Computed values

crystal; space group; system; theory; remark; result
LuHOSe; P21/m; (010) facet, 7.8 Å thin film; HSE06; -; "distance between the film's outermost nuclei 7.520 Å; shortest distance between two atoms 0.962 Å"
InGaBi2; -; (110) film, ca. 13 Å thick, in the ordered crystal's own setting, outermost Bi sites occupied by Sb; TASK; -; work function 3.96 eV
ZrV3C4; R-3m; neutral vanadium vacancy (site 1 of 2), 32-site supercell, all Δμ = 0 relative to the elemental phases; HSE06; doubtful: it includes the strain energy of another functional's geometry; formation energy 6.26 eV
MoRu4Co; P-6m2; (11-20) facet, 5.4 Å thin film; PBEsol; -; magnetic moment 0.31 μB per atom
In8TeSeS2; Cm; -; r2SCAN; -; "mean distance from Te to its 6 nearest neighbours 3.079 Å; mean distance from Se to its 6 nearest neighbours 3.012 Å"
Ba2CoN2; -; (001) film, ca. 13 Å thick, in the ordered crystal's own setting, outermost N sites occupied by C; LDA; doubtful: the gap is so narrow that the bands may be crossed or inverted; theoretical band gap 0.14 eV
BaSr2O3; Immm; (100) facet, 5.5 Å thin film; HISS; -; theoretical band gap 2.49 eV
SrSiV2O8; P-3; -; r2SCAN; -; formation energy -2.85 eV per atom
Pd12AuIn3; P4/mmm; -; PBEsol; -; density of states within about 0.4 eV of the Fermi level 0.808 states/eV per atom
Ca2MgPt4Si3; P-4m2; -; r2SCAN+rVV10; -; density of states within about 0.4 eV of the Fermi level 0.482 states/eV per atom
TaWMo2Se8; P-6m2; bismuth dopant on a molybdenum site, 1 out of 6; r2SCAN+rVV10; -; substitution energy 4.44 eV
Ca2BiF; P21/c; (100) facet, 8.8 Å thin film; PBEsol; -; electron affinity 2.29 eV